First-principles data

binary-encounter-Bethe (BEB) theory on Hartree-Fock orbitals with an ωB97M-V threshold run on gaseous Co(CO)2(NO)(thf), name: dicarbonyl(nitrosyl)(tetrahydrofuran)cobalt (remark: not checked against measurements; its ionization threshold is unsure; Hartree-Fock's electronic state differs from DFT's, so it's rougher; spin-contaminated) finished: ⟨σ_ion v⟩ for Maxwellian electrons at kT_e = 2 eV = 6.6e-16 m³/s, ⟨σ_ion v⟩ for Maxwellian electrons at kT_e = 3 eV = 3.8e-15 m³/s, ⟨σ_ion v⟩ for Maxwellian electrons at kT_e = 5 eV = 2.2e-14 m³/s, ⟨σ_ion v⟩ for Maxwellian electrons at kT_e = 10 eV = 1.2e-13 m³/s
r2SCAN run on zincblende ZnS (F-43m, No. 216), chlorine substituting for sulfur, charge +1, atom: Zn with 3 S at 2.28 to 2.29 Å and 1 Cl at 2.57 Å, 2.6 Å from the defect finished: ground-state Bader charge of Zn = 0.96 e, Bader charge difference Δq of Zn (defective minus pristine crystal) = 0.02 e
B3LYP-D4/C-PCM run on aqueous-phase Si–F hydrolysis of Si(OH)₃-F by H2O, with 1 more explicit water, in pure H2O, adduct-forming associative path (remark: this method missed its lab check) finished: ΔG(lower → upper point) at T = 25 °C using the barrier-determining pair from ωB97M-V = 95.3 kJ mol⁻¹
HSE06 run on nitrogen vacancy near the Al₂O₃/Al₀.₂₅Ga₀.₇₅N(0001) interface, 3.5 Å into Al₀.₂₅Ga₀.₇₅N from interface 2, N-face Al₀.₂₅Ga₀.₇₅N (000-1) / Al₂O₃, 4-fold Ga coordination (remark: one site in one model; not converged with the cell's size; this method missed its lab check) finished: disproportionation energy U_eff for 2 D^q → D^(q+1) + D^(q−1), q = +2 = -0.33 eV
optB88-vdW//rev-vdW-DF2 run on the reaction SiH2Cl2* → SiH2Cl* + Cl* on Si-terminated TaSi2(10-12) precovered with 7.9 CH3O per nm², 1.53 nm² cell (remark: the same calculation in rev-vdW-DF2 missed its lab check on clean surfaces' barriers; the surface itself rearranges; the layer rearranges into a lower form than its reference; an adsorbed state may be short-lived; it may split as it lands; the layer has a lower arrangement that the search missed; the saddle has no imaginary mode on a rigid slab; counts from the reactant's rearranged layer; the top may be too high, as its layer is in a higher form than the reactant's; the search may have missed a lower arrangement of the layer; may include a further rebuilding of the surface; a lower path, on which other bonds change too, may exist; the barrier may be too low, as DFT didn't follow the whole path) finished: barrier height from the adsorbed reactant to the transition state = 0.96 eV
r2SCAN on r2SCAN+rVV10 geometries run on fluorinated hexagonal (wurtzite) ZnO(10-10) with a surface F density of 11.9 nm⁻², Ti atom (in Cl3Ti; bonded to 3 Cl, and to O and F of the surface) of reacted TiCl4 (split into Cl3Ti (on F, O and Zn) and Cl (on Zn)), coverage 0.75 × 10¹⁴ cm⁻² (remark: the surface is metastable, as it has a lower form; other products may be lower; less sure, as electrons probably drifted into a level that the hole pulls down) finished: atoms-in-molecules (AIM) charge on Ti with the core vacancy present and its charge counted = 1.89 e, increase in the adsorbate's Bader electron population with the core hole (an overestimate of the charge transfer) = 0.65
G0W0@ωB97X-D3(BJ)//ωB97X-D3(BJ) run on gaseous PCl2(OiPr), name: dichloro(isopropoxy)phosphine finished: ionisation energy of occupied level 13, counted from the highest, degenerate levels grouped = 16.2 eV, ionisation energy of occupied level 14, counted from the highest, degenerate levels grouped = 17.0 eV, ionisation energy of occupied level 15, counted from the highest, degenerate levels grouped = 19.2 eV
r2SCAN+rVV10 run on α-In2Se3-type monolayer of Al2Se3 in its polar form, the polar form is taken with its fourfold metal below and sixfold above, in an applied vertical field D/ε0, positive upward, atoms held fixed, steps are vacuum above minus below, without the applied field's own drop (remark: not checked against measurements) finished: electrostatic potential step at D/ε_0 = 2 V/nm = -380.4 mV